Computed values

[r²SCAN+rVV10] Sr2RhAs [Amm2]: mean interband ε2 from 800 to 2500 nm = 6.7
[r²SCAN] Ni₂PaH₆ [#191]: mean interband ε2 from 800 to 2500 nm = 16
[r²SCAN] Pd₂RuNb [#51]: mean interband ε2 from 800 to 2500 nm = 57
[r²SCAN] Cu₂PdMn [#123]: mean interband ε2 from 800 to 2500 nm = 34
[r²SCAN] Al₃Pd₃ZrY₂ [#38]: mean interband ε2 from 800 to 2500 nm = 26
[r²SCAN] Zn₄Au₅Cu [#123]: mean interband ε2 from 800 to 2500 nm = 19
[r²SCAN] Nb₅Ti₅Ge₆ [#38]: mean interband ε2 from 800 to 2500 nm = 36
[r²SCAN] Zr10MoBi5 [I422]: mean interband ε2 from 800 to 2500 nm = 39